DFT results

orthorhombic KBa2BiO5 [Immm] by MACE-MPA-0 (machine-learned potential) (remark: without LO-TO splitting) → ω_max(Γ) 545 cm-1
rhombohedral SnGe4S4Te [R3m] by GGA-PBEsol (remark: without LO-TO splitting) → ω_max(Γ) 251 cm-1
Ti2WMoC4 [C2/m] by GGA-PBEsol (remark: without LO-TO splitting) → ω_max(Γ) 726 cm-1
monoclinic TiPd2Au4 [C2/m] by GGA-PBEsol (remark: without LO-TO splitting) → ω_max(Γ) 225 cm-1
orthorhombic BaSr2RhO5 [Immm] by GGA-PBEsol (remark: doubtful; without LO-TO splitting) → ω_max(Γ) 715 cm-1
tetragonal V4Cr5 [I4/mmm] by GGA-PBEsol (remark: without LO-TO splitting) → ω_max(Γ) 338 cm-1
trigonal Pd4Cu3Al2 [P-3m1] by EAM (force field) (remark: without LO-TO splitting) → ω_max(Γ) 259 cm-1
monoclinic KAuCl2 [C2/m] by GGA-PBEsol (remark: without LO-TO splitting) → ω_max(Γ) 348 cm-1
Ba2AuCu [R3m] by SevenNet-0 (machine-learned potential) (remark: without LO-TO splitting) → ω_max(Γ) 94 cm-1
orthorhombic CsPSSe2 [Immm] by GGA-PBEsol (remark: without LO-TO splitting) → ω_max(Γ) 509 cm-1
tetragonal Mg3AuZn2 [P4/mmm] by GGA-PBEsol (remark: without LO-TO splitting) → ω_max(Γ) 268 cm-1
orthorhombic Rb2TiF5 [Immm] by GGA-PBEsol (remark: without LO-TO splitting) → ω_max(Γ) 494 cm-1
orthorhombic CoPt6Ni5 [Cmmm] by EAM (force field) (remark: without LO-TO splitting) → ω_max(Γ) 245 cm-1
μ-Ta6Ni7 by MACE-MPA-0 (machine-learned potential) (remark: without LO-TO splitting) → ω_max(Γ) 314 cm-1
monoclinic Mn2Zn5 [C2/c] by GGA-PBEsol (remark: not the ground state; without LO-TO splitting) → ω_max(Γ) 248 cm-1
monoclinic Y4RhNi [C2/c] by GGA-PBEsol (remark: without LO-TO splitting) → ω_max(Γ) 187 cm-1